Calculated properties

Cl on O's site in amorphous InGaZnO4 of low density (5.53 g/cm³) (at an O site originally bonded to Zn at 2.07 Å, In at 2.09 Å, In at 2.15 Å, Zn at 2.17 Å) was studied in HISS (remark: a learned potential made the glass; not checked against measurements; one site in one model), where its reaction energy of filling the O vacancy (negative if favourable) (from ½Cl2, charge 0 when empty and +1 when filled, Fermi level at the conduction band minimum) equals -1.52 eV and its reaction energy of filling the O vacancy (negative if favourable) (from ½Cl2, charge +2 when empty and +1 when filled, Fermi level at the conduction band minimum) equals -2.54 eV. Within r2SCAN, a-InGaZnO (In:Ga:Zn = 1:2:1) with one O atom replaced by F (O site, original bond lengths 1.99 Å (Zn), 2.16 Å (In), 2.18 Å (Ga), 2.23 Å (In)) (remark: a learned potential made the glass; not checked against measurements; one site in one model) is found to have a reaction energy of filling the O vacancy (negative if favourable) (from ½F2, charge 0 when empty and +1 when filled, Fermi level at the conduction band minimum) of -5.00 eV and a reaction energy of filling the O vacancy (negative if favourable) (from ½F2, charge +2 when empty and +1 when filled, Fermi level at the conduction band minimum) of -5.35 eV. Within HSE06, a-InGaZnO (In:Ga:Zn = 5:1:6) with one O atom replaced by Cl (at an O site with original In–O bond lengths of 2.14, 2.20 and 2.21 Å) (remark: a learned potential made the glass; not checked against measurements; one site in one model) is found to have a reaction energy of filling the O vacancy (negative if favourable) (from ½Cl2, charge 0 when empty and +1 when filled, Fermi level at the conduction band minimum) of -1.70 eV and a reaction energy of filling the O vacancy (negative if favourable) (from ½Cl2, charge +2 when empty and +1 when filled, Fermi level at the conduction band minimum) of -1.35 eV. the Cl-for-O substitution in amorphous Ga-Zn oxide with 5 Ga to every 1 Zn (at an O site with original Ga–O bond lengths of 1.84, 1.92 and 1.96 Å) was studied in HSE06 (relaxed in HSE06) (remark: a learned potential made the glass; not checked against measurements; one site in one model), where its reaction energy of filling the O vacancy (negative if favourable) (from ½Cl2, charge 0 when empty and +1 when filled, Fermi level at the conduction band minimum) equals -1.32 eV and its reaction energy of filling the O vacancy (negative if favourable) (from ½Cl2, charge +2 when empty and +1 when filled, Fermi level at the conduction band minimum) equals -1.66 eV. Within HSE06, a-InGaZnO (In:Ga:Zn = 1:1:2) with one O atom replaced by Cl (O site originally coordinated by three Zn (1.93, 2.01, 2.11 Å) and one In (2.08 Å)) (remark: a learned potential made the glass; not checked against measurements; one site in one model) is found to have a reaction energy of filling the O vacancy (negative if favourable) (from ½Cl2, charge 0 when empty and +1 when filled, Fermi level at the conduction band minimum) of -1.34 eV and a reaction energy of filling the O vacancy (negative if favourable) (from ½Cl2, charge +2 when empty and +1 when filled, Fermi level at the conduction band minimum) of -2.18 eV. Within HSE06, the F-for-O substitution in amorphous Ga-Zn oxide with 1 Ga to every 2 Zn (O site with d(O–Ga) = 1.92 Å and d(O–Zn) = 1.96, 1.99, 2.09 Å in the defect-free cell) (remark: a learned potential made the glass; not checked against measurements; one site in one model; includes a lasting rearrangement of the glass) is found to have a reaction energy of filling the O vacancy (negative if favourable) (from ½F2, charge 0 when empty and +1 when filled, Fermi level at the conduction band minimum) of -3.59 eV and a reaction energy of filling the O vacancy (negative if favourable) (from ½F2, charge +2 when empty and +1 when filled, Fermi level at the conduction band minimum) of -4.31 eV. F on O's site in amorphous In-Ga-Zn oxide (In:Ga:Zn = 2:1:3) (at an O site originally bonded to Zn at 1.98 Å, Zn at 2.02 Å, In at 2.07 Å, In at 2.23 Å) was studied in r2SCAN (remark: a learned potential made the glass; not checked against measurements; one site in one model), where its reaction energy of filling the O vacancy (negative if favourable) (from ½F2, charge 0 when empty and +1 when filled, Fermi level at the conduction band minimum) equals -4.58 eV and its reaction energy of filling the O vacancy (negative if favourable) (from ½F2, charge +2 when empty and +1 when filled, Fermi level at the conduction band minimum) equals -5.26 eV. Within HSE06, N on O's site in amorphous In-Ga-Zn oxide (In:Ga:Zn = 1:4:1) (mean over 5 sites with 3 Ga around the replaced O) (remark: a learned potential made the glass; not checked against measurements, and a related check on crystals missed) is found to have a reaction energy of filling the O vacancy (negative if favourable) (from ½N2, charge 0 when empty and -1 when filled, Fermi level at the conduction band minimum) of -0.31 eV and a reaction energy of filling the O vacancy (negative if favourable) (from ½N2, charge +2 when empty and -1 when filled, Fermi level at the conduction band minimum) of -1.16 eV. the Cl-for-O substitution in amorphous In-Zn oxide with 2 In to every 1 Zn (in place of an O atom that was bonded to four In atoms at 2.05, 2.10, 2.20 and 2.34 Å) was studied in r2SCAN (remark: a learned potential made the glass; not checked against measurements; one site in one model; includes a lasting rearrangement of the glass), where its reaction energy of filling the O vacancy (negative if favourable) (from ½Cl2, charge 0 when empty and +1 when filled, Fermi level at the conduction band minimum) equals -2.42 eV and its reaction energy of filling the O vacancy (negative if favourable) (from ½Cl2, charge +2 when empty and +1 when filled, Fermi level at the conduction band minimum) equals -0.52 eV. a-InGaZnO (In:Ga:Zn = 2:1:2) with one O atom replaced by Cl (parent site O, CN = 3: Zn (1.98 Å), In (2.08 Å), In (2.09 Å)) was studied in r2SCAN (remark: a learned potential made the glass; not checked against measurements; one site in one model), where its reaction energy of filling the O vacancy (negative if favourable) (from ½Cl2, charge 0 when empty and +1 when filled, Fermi level at the conduction band minimum) equals -2.50 eV and its reaction energy of filling the O vacancy (negative if favourable) (from ½Cl2, charge +2 when empty and +1 when filled, Fermi level at the conduction band minimum) equals -1.79 eV. F on O's site in amorphous In2O3 (at an O site originally bonded to In at 2.09 Å, In at 2.10 Å, In at 2.17 Å) was studied in HSE06 (remark: a learned potential made the glass; not checked against measurements; one site in one model), where its reaction energy of filling the O vacancy (negative if favourable) (from ½F2, charge 0 when empty and +1 when filled, Fermi level at the conduction band minimum) equals -5.14 eV and its reaction energy of filling the O vacancy (negative if favourable) (from ½F2, charge +2 when empty and +1 when filled, Fermi level at the conduction band minimum) equals -4.29 eV. Within DD-PBE0, the Cl-for-O substitution in amorphous In-Zn oxide with 1 In to every 5 Zn (at the oxygen site bound to zinc at 1.98 and 2.01 Å and to indium at 2.16 and 2.23 Å prior to defect formation) (remark: a learned potential made the glass; not checked against measurements; one site in one model) is found to have a reaction energy of filling the O vacancy (negative if favourable) (from ½Cl2, charge 0 when empty and +1 when filled, Fermi level at the conduction band minimum) of -2.06 eV and a reaction energy of filling the O vacancy (negative if favourable) (from ½Cl2, charge +2 when empty and +1 when filled, Fermi level at the conduction band minimum) of -2.79 eV. the F-for-O substitution in amorphous In-Ga oxide with 1 In to every 1 Ga (at the oxygen site bound to gallium at 1.98 and 2.04 Å and to indium at 2.16 and 2.54 Å prior to defect formation) was studied in r2SCAN (remark: a learned potential made the glass; not checked against measurements; one site in one model), where its reaction energy of filling the O vacancy (negative if favourable) (from ½F2, charge 0 when empty and +1 when filled, Fermi level at the conduction band minimum) equals -5.16 eV and its reaction energy of filling the O vacancy (negative if favourable) (from ½F2, charge +2 when empty and +1 when filled, Fermi level at the conduction band minimum) equals -5.06 eV. Within HSE06 (relaxed in HSE06), nitrogen incorporated in place of oxygen in the amorphous Ga2O3 network (averaged over sites) (remark: a learned potential made the glass; not checked against measurements, and a related check on crystals missed) is found to have a reaction energy of filling the O vacancy (negative if favourable) (from ½N2, charge 0 when empty and -1 when filled, Fermi level at the conduction band minimum) of -0.80 eV and a reaction energy of filling the O vacancy (negative if favourable) (from ½N2, charge +2 when empty and -1 when filled, Fermi level at the conduction band minimum) of -2.48 eV. the Cl-for-O substitution in amorphous In-Zn oxide with 5 In to every 1 Zn (parent site O, CN = 3: Zn (1.93 Å), In (2.10 Å), In (2.14 Å)) was studied in HISS (remark: a learned potential made the glass; not checked against measurements; one site in one model), where its reaction energy of filling the O vacancy (negative if favourable) (from ½Cl2, charge 0 when empty and +1 when filled, Fermi level at the conduction band minimum) equals -2.94 eV and its reaction energy of filling the O vacancy (negative if favourable) (from ½Cl2, charge +2 when empty and +1 when filled, Fermi level at the conduction band minimum) equals -2.05 eV. Cl on O's site in amorphous In-Ga-Zn oxide (In:Ga:Zn = 3:2:1) (at an O site originally bonded to Ga at 1.97 Å, In at 2.12 Å, In at 2.19 Å, In at 2.22 Å) was studied in HISS (remark: a learned potential made the glass; not checked against measurements; one site in one model), where its reaction energy of filling the O vacancy (negative if favourable) (from ½Cl2, charge 0 when empty and +1 when filled, Fermi level at the conduction band minimum) equals -1.82 eV and its reaction energy of filling the O vacancy (negative if favourable) (from ½Cl2, charge +2 when empty and +1 when filled, Fermi level at the conduction band minimum) equals -2.21 eV. the N-for-O substitution in amorphous In-Zn oxide with 1 In to every 1 Zn (O site, originally CN = 3 with r(O–Zn) = 1.87, 1.95 Å and r(O–In) = 2.03 Å) was studied in HISS (remark: a learned potential made the glass; not checked against measurements, and a related check on crystals missed; one site in one model), where its reaction energy of filling the O vacancy (negative if favourable) (from ½N2, charge 0 when empty and -1 when filled, Fermi level at the conduction band minimum) equals 1.06 eV and its reaction energy of filling the O vacancy (negative if favourable) (from ½N2, charge +2 when empty and -1 when filled, Fermi level at the conduction band minimum) equals 0.03 eV. Within r2SCAN, a-InGaZnO (In:Ga:Zn = 5:1:3) with one O atom replaced by F (at the oxygen site bound to zinc at 1.90 and 2.10 Å and to indium at 2.11 and 2.15 Å prior to defect formation) (remark: a learned potential made the glass; not checked against measurements; one site in one model) is found to have a reaction energy of filling the O vacancy (negative if favourable) (from ½F2, charge 0 when empty and +1 when filled, Fermi level at the conduction band minimum) of -4.74 eV and a reaction energy of filling the O vacancy (negative if favourable) (from ½F2, charge +2 when empty and +1 when filled, Fermi level at the conduction band minimum) of -4.52 eV. Cl on O's site in amorphous In-Ga-Zn oxide (In:Ga:Zn = 10:1:1) (mean over sites) was studied in DD-PBE0 (remark: a learned potential made the glass; not checked against measurements; the sites that gave a value needn't be typical), where its reaction energy of filling the O vacancy (negative if favourable) (from ½Cl2, charge 0 when empty and +1 when filled, Fermi level at the conduction band minimum) equals -1.49 eV and its reaction energy of filling the O vacancy (negative if favourable) (from ½Cl2, charge +2 when empty and +1 when filled, Fermi level at the conduction band minimum) equals -1.72 eV. Within HSE06 (relaxed in HSE06), a-InGaZnO (In:Ga:Zn = 1:3:2) with one O atom replaced by F (averaged over sites) (remark: a learned potential made the glass; not checked against measurements) is found to have a reaction energy of filling the O vacancy (negative if favourable) (from ½F2, charge 0 when empty and +1 when filled, Fermi level at the conduction band minimum) of -3.83 eV and a reaction energy of filling the O vacancy (negative if favourable) (from ½F2, charge +2 when empty and +1 when filled, Fermi level at the conduction band minimum) of -4.62 eV. the Cl-for-O substitution in amorphous Ga-Zn oxide with 1 Ga to every 5 Zn (in place of an O atom that was bonded to four Zn atoms at 1.82, 2.05, 2.12 and 2.18 Å) was studied in HSE06 (relaxed in HSE06) (remark: a learned potential made the glass; not checked against measurements; one site in one model), where its reaction energy of filling the O vacancy (negative if favourable) (from ½Cl2, charge 0 when empty and +1 when filled, Fermi level at the conduction band minimum) equals -1.87 eV and its reaction energy of filling the O vacancy (negative if favourable) (from ½Cl2, charge +2 when empty and +1 when filled, Fermi level at the conduction band minimum) equals -2.41 eV. Within HSE06, F on O's site in amorphous In-Ga oxide (In:Ga = 1:2) (at an O site originally bonded to Ga at 1.90 Å, Ga at 1.90 Å, Ga at 1.97 Å, In at 2.54 Å) (remark: a learned potential made the glass; not checked against measurements; one site in one model) is found to have a reaction energy of filling the O vacancy (negative if favourable) (from ½F2, charge 0 when empty and +1 when filled, Fermi level at the conduction band minimum) of -4.53 eV and a reaction energy of filling the O vacancy (negative if favourable) (from ½F2, charge +2 when empty and +1 when filled, Fermi level at the conduction band minimum) of -4.54 eV. a-InGaZnO (In:Ga:Zn = 3:1:2) with one O atom replaced by N (at an O site with original In–O bond lengths of 2.03, 2.05 and 2.08 Å) was studied in HSE06 (remark: a learned potential made the glass; not checked against measurements, and a related check on crystals missed; one site in one model), where its reaction energy of filling the O vacancy (negative if favourable) (from ½N2, charge 0 when empty and -1 when filled, Fermi level at the conduction band minimum) equals 1.15 eV and its reaction energy of filling the O vacancy (negative if favourable) (from ½N2, charge +2 when empty and -1 when filled, Fermi level at the conduction band minimum) equals 0.13 eV. Within HISS, a-InGaZnO (In:Ga:Zn = 1:1:4) with one O atom replaced by F (O site, originally CN = 3 with r(O–Ga) = 1.85, 1.85 Å and r(O–Zn) = 1.92 Å) (remark: a learned potential made the glass; not checked against measurements; one site in one model) is found to have a reaction energy of filling the O vacancy (negative if favourable) (from ½F2, charge 0 when empty and +1 when filled, Fermi level at the conduction band minimum) of -4.68 eV and a reaction energy of filling the O vacancy (negative if favourable) (from ½F2, charge +2 when empty and +1 when filled, Fermi level at the conduction band minimum) of -5.55 eV.